compound & symmetry & system & functional & remark & result & expt. \\
\hline
In₂TeS₄ & I4/m & - & r2SCAN & - & aa component of the lattice thermal conductivity tensor at 300 K (BTE with r2SCAN force constants) 3.90 W/mK; κL along b at 300 K (r2SCAN, phonon BTE) 3.90 W/mK; c-axis lattice thermal conductivity at 300 K from the Boltzmann transport equation with r2SCAN 4.68 W/mK; mean free path above which phonons carry half of the heat at 300 K (Boltzmann transport, r²SCAN) 57.7 nm; directionally averaged lattice thermal conductivity κl at 300 K for a monoisotopic composition (Peierls–Boltzmann equation, r2SCAN) 4.18 W/mK; τ_4ph⁻¹/τ_tot⁻¹ for heat-carrying modes (r2SCAN-BTE, T = 300 K) 9.6 % & - \\
NdAuGa₃ & I4mm & - & r2SCAN & - & atomic volume 19.9 Å³/atom & - \\
Ta8Os & R-3 & spin-orbit: if heavy & Eliashberg theory (on r2SCAN's linear response, with PBEsol's spin-orbit correction) & - & superconducting transition temperature from isotropic Eliashberg theory 2.3 K; anisotropic Eliashberg Tc with the r2SCAN functional (incl. SOC correction, if any) 2.4 K; electron-phonon coupling parameter λel-ph 0.60; r2SCAN logarithmically averaged phonon energy ħω_log, with the spin-orbit coupling correction if any 14.0 meV; Sommerfeld constant from r2SCAN with any spin-orbit coupling correction included 32.76 mJ/(mol K²); r2SCAN London penetration depth λL in the clean limit, including any SOC correction 48 nm & - \\
PbCr2TeO8 & Cmmm & - & r2SCAN+U & - & magnetic moment per atom 0.00 Bohr magnetons per atom & - \\
MAX-phase Ti₂GaC & - & - & r2SCAN & - & electron–phonon coupling constant times mean square phonon energy (r2SCAN, including any spin–orbit correction) 283 meV²; r2SCAN logarithmically averaged phonon energy ħω_log, with the spin-orbit coupling correction if any 27.5 meV & - \\
pyrochlore yttrium zirconate & - & - & r2SCAN & - & magnetic moment per atom 0.00 Bohr magnetons per atom & - \\
InZr₄S₈ & R3̄m & (0001) surface & r2SCAN & - & surface energy σ 0.06 J/m² & - \\
KNiGaF₆ & P312 & - & Boltzmann equation in the hybrid HSE06 & without scattering by spins & lattice thermal conductivity anisotropy ratio κ_max/κ_min at 300 K (BTE, HSE06) 3.66; HSE06-BTE phonon thermal conductivity at 300 K, minimised over all directions 1.08 W/mK; direction-averaged lattice thermal conductivity κ_lat at 300 K from the HSE06 phonon BTE 3.00 W/mK & - \\
YBCO (Ba2YCu3O7) & - & - & r2SCAN & - & calculated density 6.43 g/cm3; signed distance to the hull of all other phases (positive above) 9 meV/atom; E_coh 5.12 eV per atom; density of states at the Fermi energy 0.19 per eV per atom & density 6.38 g/cm³ (theoretical (fully dense) density) \\
Sr₂Ir₃Ga₉ & C2/c & - & r2SCAN & - & ⟨ε2^inter⟩ (λ = 800–2500 nm) 29.1; mean absorption cross section per unit volume of a small sphere in water at wavelengths from 700 to 1350 nm 5.4 μm² per μm³; mean absorption cross section per unit volume of a small sphere in water at wavelengths from 400 to 700 nm 11.6 μm² per μm³ & - \\
Zr₄AsTe₅ & C2/m & - & Eliashberg theory (on r2SCAN's linear response, with PBEsol's spin-orbit correction) & - & electron–phonon coupling constant times mean square phonon energy (r2SCAN, including any spin–orbit correction) 83 meV²; r2SCAN logarithmically averaged phonon energy ħω_log, with the spin-orbit coupling correction if any 9.8 meV & - \\
Fe₈C & I4/mmm & - & r2SCAN & - & atomic volume 11.1 Å³/atom & - \\
La₂AlTe & C2/m & - & r2SCAN & - & calculated density 5.50 g/cm3; signed distance to the hull of all other phases (positive above) 189 meV/atom; E_coh 4.39 eV per atom; density of states at the Fermi energy 0.57 per eV per atom & - \\
Sc4Mg3Co & P4/mmm & - & r2SCAN & - & bulk modulus K 57 GPa & - \\
CuHg₂BS₄ & I4̄ & - & PBEsol, with the gap widened to HSE06's & - & ion-clamped dielectric constant (Eg increased to the HSE06 value) 9.0; static dielectric constant with the band gap corrected to the HSE06 value 17.2 & - \\
Sn₂SiSe₆ & C2/c & - & Boltzmann equation in r2SCAN+rVV10 & - & wave-like tunneling fraction of the lattice thermal conductivity at 300 K from the Boltzmann transport equation with r2SCAN 29.04 %; ratio of largest to smallest principal lattice thermal conductivity at 300 K from the phonon Boltzmann equation at the r²SCAN level 1.78; smallest eigenvalue of the κL tensor at 300 K (r2SCAN-BTE) 0.37 W/mK; mean ratio of phonon line width to phonon frequency at 300 K (DFT-BTE, r2SCAN) 4.06 %; average lattice thermal conductivity at 300 K from the Boltzmann transport equation with r2SCAN 0.47 W/mK & - \\
ZnBe2Se3 & Cc & - & HSE06 & - & calculated electronic band gap 3.53 eV & - \\
Hf₃GaN & Cmcm & - & HSE06, intrinsic part, bands filled at 300 K & - & spin-Hall conductivity (SHC) at the HSE06 level -258 ħ/e S/cm; SHC for spin along the spin-current direction (HSE06) 64 ħ/e S/cm & - \\
ordered CdTe₀.₈S₀.₂ & P3m1 & (112̄0) surface & r2SCAN+rVV10 & - & ionisation energy 5.61 eV & - \\
Hf₄CO & P2₁/c & - & r2SCAN & - & bandwidth of hyperbolic dispersion 0.00 eV; CIELAB chroma 3; color coordinate L* 71.2; a* 3; b* component in CIE L*a*b* color space 2; smallest principal value of ħω_p 2.38 eV & - \\
RbTbCdTe₃ & Cmcm & (010) surface & r2SCAN+rVV10 & - & surface energy σ 0.29 J/m² & - \\
Pt₃Cd₂In₂ & R3̄m & - & r2SCAN & - & G 40 GPa; E 109 GPa & - \\
KGdThTe₆ & Amm2 & - & r2SCAN+rVV10 & - & ΔHf -1.21 eV per atom & - \\
LuZnPO & R-3m & - & r2SCAN's bands fitted to HSE06's (with spin-orbit coupling) & - & energy gap Eg of the band structure used, at the HSE06+SOC level 1.77 eV & - \\